Simulation summary

Ca4GeSi in P21/m, (100) surface by DFT (r2SCAN) -> r2SCAN energy change on adsorption of NH3 without dissociation -0.84 eV
Na8Mg2In4SnGeTeSe4S11 in P1 by DFT (r2SCAN) -> formation energy from the elements -1.1 eV per atom
PbBa3O in Imma, No. 74 by r2SCAN+rVV10 -> density ρ 6.50 g cm⁻³, energy relative to competing phases -67 meV/atom, E_coh 4.17 eV per atom, density of states at the Fermi level 0.02 per eV per atom
Al2RuCo in P4/mmm, No. 123 by DFT (r2SCAN) -> formation energy from the elements -0.6 eV per atom